Simulation summary

crystal, space group, system, method, result
KHSe₃, P1̄, -, r2SCAN+rVV10, monolayer electron affinity χ 3.35 eV; layer thickness between outermost atomic planes 5.31 Å; stacking period per layer in the parent crystal 6.55 Å; closest interlayer contact distance 2.46 Å
Zn₂Si₂As₃P, C2, "As vacancy, site 4c at 0.25 0.76 0.26", HSE06, donor level (+/0) above Ev 0.63 eV; donor level (+/0) below Ec 1.16 eV; acceptor level (0/-) above Ev 0.73 eV; acceptor level (0/-) below Ec 1.06 eV; double acceptor level (-/2-) above Ev 1.64 eV; double acceptor level (-/2-) below Ec 0.15 eV
wurtzite AlN, P6₃mc, pair made of Li substituting for Al and Be substituting for Al, PBE0, E_bind for Be(Al)⁰ + Li(Al)⁺ → (Be(Al)-Li(Al))⁺ (> 0 is attractive) 0.26 eV; E_bind for Be(Al)⁰ + Li(Al)⁰ → (Be(Al)-Li(Al))⁰ (> 0 is attractive) 0.31 eV; E_bind for Be(Al)⁻ + Li(Al)⁰ → (Be(Al)-Li(Al))⁻ (> 0 is attractive) 0.38 eV; E_bind for Be(Al)⁻ + Li(Al)⁻ → (Be(Al)-Li(Al))²⁻ (> 0 is attractive) -0.11 eV; E_bind for Be(Al)⁻ + Li(Al)²⁻ → (Be(Al)-Li(Al))³⁻ (> 0 is attractive) -1.11 eV
Ge₇Si₂₅(2̄12) surface, P1, "Ge₅Si₁₁-terminated, with Ge₂Si₁₄ beneath and, on the other side, Ge₂Si₁₄-terminated, with Ge₅Si₁₁ beneath", r2SCAN, mean surface energy γ 1.55 J m-2; mean surface stress (fxx + fyy)/2 (tension positive) 0.4 N/m